Relaxed structures from a DFT study of the aqueous cleavage of the Si-O bond of SiF3-OSn(OH)3 (a cluster model of a silicate of Sn) by OH⁻; 3 further explicit waters

They can include metastable forms and fragments. Learned potentials proposed many of the starting structures.

The reactants' complex (3 F, 10 H, 8 O, 1 Si and 1 Sn atoms, charge -1, singlet), relaxed in B3LYP-D4 in a continuum of water:
23
pbc="F F F"
O 1.173 0.317 -1.951
Sn 0.82 -0.799 -0.258
O 2.593 -1.806 -0.236
O 0.137 -1.742 1.441
O 1.623 0.755 0.92
Si 0.991 2.033 1.565
F -0.181 1.774 2.621
F 0.409 3.119 0.545
F 2.083 2.854 2.403
O -1.042 0.513 -0.022
O -1.206 1.39 -2.568
O -0.295 -2.039 -1.435
O -2.45 -1.063 1.649
H 1.811 1.022 -1.763
H 3.122 -1.574 -1.016
H 0.655 -1.476 2.217
H -1.367 0.829 -0.903
H -0.283 1.019 -2.501
H -1.66 0.828 -3.214
H -1.528 -1.44 1.689
H -0.639 -2.775 -0.907
H -1.767 0.03 0.452
H -2.998 -1.768 1.271

The products' complex (3 F, 10 H, 8 O, 1 Si and 1 Sn atoms, charge -1, singlet), relaxed in B3LYP-D4 in a continuum of water:
23
pbc="F F F"
O 0.967 -1.261 -0.892
Sn -0.372 0.292 -1.851
O 1.239 0.551 -3.06
O -1.293 1.986 -2.523
O -1.683 -0.152 -0.381
Si 0.286 -0.554 2.757
F 1.211 -0.329 4.089
F -0.738 -1.582 3.645
F 1.358 0.477 1.89
O -1.195 -1.138 -3.035
O 0.699 -1.782 1.694
O 0.738 1.656 -0.381
O -0.951 0.508 2.407
H 0.87 -1.45 0.087
H 1.704 1.372 -2.836
H -2.152 2.092 -2.085
H -0.815 -1.101 -3.925
H 1.911 -1.104 -1.056
H -1.411 0.206 0.484
H 0.244 -2.623 1.849
H 0.973 1.23 0.482
H 0.215 2.444 -0.159
H -1.802 0.262 2.799

An intermediate (3 F, 10 H, 8 O, 1 Si and 1 Sn atoms, charge -1, singlet), relaxed in B3LYP-D4 in a continuum of water:
23
pbc="F F F"
O 0.236 -2.664 1.332
Sn -0.495 -0.95 0.538
O -1.533 -1.814 -0.999
O -1.04 1.019 -0.567
O 0.726 0.172 1.682
Si 1.412 1.645 1.548
F 2.196 1.275 0.02
F 0.793 2.234 3.029
F 2.926 1.86 2.154
O 1.177 -0.923 -0.943
O -0.264 -0.958 -3.199
O -2.166 -0.658 1.651
O 0.56 2.83 0.694
H -0.268 -3.427 1.011
H -2.484 -1.651 -0.898
H -0.87 0.966 -1.523
H 0.841 -0.877 -1.881
H -0.082 -1.666 -3.835
H -0.897 -1.344 -2.536
H 0.014 3.39 1.266
H -1.947 -0.167 2.458
H 1.698 -0.101 -0.761
H -0.533 1.808 -0.24

An intermediate (3 F, 10 H, 8 O, 1 Si and 1 Sn atoms, charge -1, singlet), relaxed in B3LYP-D4 in a continuum of water:
23
pbc="F F F"
O 1.628 -1.121 -0.023
Sn 0.192 -0.463 -1.508
O 1.7 -0.692 -2.84
O -1.143 0.565 -2.644
O -1.026 -0.172 0.232
Si -0.844 0.399 2.003
F -0.728 0.946 3.607
F -1.849 -0.896 2.484
F -2.227 1.354 1.725
O -0.514 -2.35 -1.724
O 0.58 -0.653 2.175
O 0.986 1.507 -0.936
O 0.207 1.701 1.428
H 1.252 -0.948 0.952
H 1.481 -0.243 -3.671
H -1.61 -0.04 -3.242
H -1.233 -2.516 -1.094
H 2.493 -0.684 -0.087
H -1.936 -0.015 -0.064
H 0.355 -1.492 2.603
H 0.625 2.23 -1.476
H 0.687 1.679 0.055
H 0.924 1.903 2.045

An intermediate (3 F, 10 H, 8 O, 1 Si and 1 Sn atoms, charge -1, singlet), relaxed in B3LYP-D4 in a continuum of water:
23
pbc="F F F"
O -1.278 1.593 -0.55
Sn 0.623 1.379 0.61
O 1.572 2.372 -0.886
O 2.352 0.839 1.54
O 0.771 -0.464 -0.594
Si -0.238 -1.9 -1.039
F -1.206 -3.252 -1.331
F 1.061 -2.896 -0.584
F 0.307 -1.84 -2.631
O 0.16 3.085 1.617
O -0.8 -2.024 0.795
O -0.545 0.235 1.874
O -1.56 -0.807 -1.298
H -1.495 0.66 -0.919
H 1.831 1.761 -1.593
H 2.162 0.279 2.308
H 0.585 3.85 1.199
H -0.277 -2.667 1.302
H 1.71 -0.702 -0.624
H -1.17 2.181 -1.316
H -0.737 -1.117 1.3
H -1.395 0.657 2.074
H -2.433 -1.221 -1.253

An intermediate (3 F, 10 H, 8 O, 1 Si and 1 Sn atoms, charge -1, singlet), relaxed in B3LYP-D4 in a continuum of water:
23
pbc="F F F"
O 1.898 -2.327 -1.411
Sn 0.433 -1.269 -0.484
O 1.437 -1.262 1.298
O 1.603 0.64 -0.877
O -0.94 0.015 0.653
Si -1.832 1.591 0.493
F -0.7 2.279 1.478
F -3.071 0.911 1.325
F -2.657 3.059 0.45
O -0.527 -0.575 -2.157
O 2.008 1.364 1.651
O -0.784 -2.866 -0.148
O -1.712 1.561 -1.138
H 1.685 -2.455 -2.349
H 2.203 -1.857 1.261
H 1.826 1.094 -0.012
H -1.189 -1.225 -2.445
H 1.852 0.387 1.733
H 1.131 1.758 1.806
H -1.303 0.76 -1.569
H -1.598 -2.585 0.299
H -0.911 -0.291 1.574
H 1.148 1.294 -1.433
